DFT results

amorphous Al₂O₃ with 7.2 OH per 100 Å² of surface, H2 adsorbed on a full inhibitor layer of iodoethane (bound by EtI + H* → C2H5* + HI; 4.5 per nm²), 10 Pa gas pressure, 1.11 nm² cell / transition-state theory on ωB97M-V//r²SCAN+rVV10 (remark: r2SCAN+rVV10 missed its lab check on layers' densities and losses; one patch of a glass that a learned potential made; the slab has a lower form) / log10(equilibrium coverage) of the molecularly adsorbed species at 250 °C, as a fraction of sites and with reactions neglected -7.4
bare Ru(0001), pentakis(dimethylamido)tantalum adsorbed on a full inhibitor layer of (dimethylamino)trimethylsilane (bound by SiMe3(NMe2) → SiC5H14N* + ½ H2; 1.9 per nm²), 1.57 nm² cell, gas at 10 Pa / transition-state theory on rev-vdW-DF2//r²SCAN+rVV10 (remark: not checked against measurements; with estimated vibrations) / log10(equilibrium coverage) of the molecularly adsorbed species at 250 °C, as a fraction of sites and with reactions neglected -11.5
methylated amorphous SiO2 (a model of SiOCH), with 2.8 Si-CH3 and 1.4 OH per nm², diethyl disulfide adsorbed, 1.45 nm² cell, gas at 10 Pa / transition-state theory on optB88-vdW//r²SCAN+rVV10 (remark: not checked against measurements; one patch of a glass that a learned potential made; the slab may have a lower form) / log10(equilibrium coverage) of the molecularly adsorbed species at 250 °C, as a fraction of sites and with reactions neglected -4.6
NH₂/NH-terminated amorphous Si₃N₄ (4.3 NH₂/nm², 4.3 NH/nm²), MoCl5 adsorbed on a full inhibitor layer of butanoic acid (bound by nPrCOOH + NH2* → C4H7O2* + NH3; 4.3 per nm²), 10 Pa gas pressure, 1.16 nm² cell / transition-state theory on HSE06-D3(BJ)//r²SCAN+rVV10 (remark: not checked against measurements; its electronic state is in doubt; one patch of a glass that a learned potential made; the slab has a lower form; with estimated vibrations) / log10(equilibrium coverage) of the molecularly adsorbed species at 400 °C, as a fraction of sites and with reactions neglected -8.9
bare W(110) surface, Mo(CO)6 adsorbed on a full inhibitor layer of methanesulfonic acid (bound by MeSO3H → CH3SO3* + ½ H2; 6.1 per nm²), 10 Pa gas pressure, 1.48 nm² cell / transition-state theory on rev-vdW-DF2//r²SCAN+rVV10 (remark: not checked against measurements; with estimated vibrations) / log10(equilibrium coverage) of the molecularly adsorbed species at 250 °C, as a fraction of sites and with reactions neglected -10.6
amorphous HfO₂ with 6.7 OH per 100 Å² of surface, HfCl4 adsorbed on a full inhibitor layer of acetic acid (bound by AcOH + OH* → C2H3O2* + H2O; 6.7 per nm²), less one molecule per cell,, 10 Pa gas pressure, 1.19 nm² cell / transition-state theory on r²SCAN+rVV10 (remark: not checked against measurements; one patch of a glass that a learned potential made; with estimated vibrations) / log10(equilibrium coverage) of the molecularly adsorbed species at 250 °C, as a fraction of sites and with reactions neglected 0.0
TiN(111), with a full layer of O in the places of the next N, and H on one O in three, MoCl5 adsorbed, 0.93 nm² cell, gas at 10 Pa / transition-state theory on optB88-vdW//r²SCAN+rVV10 (remark: not checked against measurements; includes a rearrangement of the surface) / log10(equilibrium coverage) of the molecularly adsorbed species at 250 °C, as a fraction of sites and with reactions neglected 0.0
bare Mo(110) surface, dicarbonyl(methylcyclopentadienyl)(nitrosyl)molybdenum adsorbed on a full inhibitor layer of acetic acid (bound by AcOH → C2H3O* + O* + ½ H2; 3.9 per nm²), 10 Pa gas pressure, 1.54 nm² cell / transition-state theory on r²SCAN+rVV10 (remark: not checked against measurements; with estimated vibrations) / log10(equilibrium coverage) of the molecularly adsorbed species at 250 °C, as a fraction of sites and with reactions neglected -7.2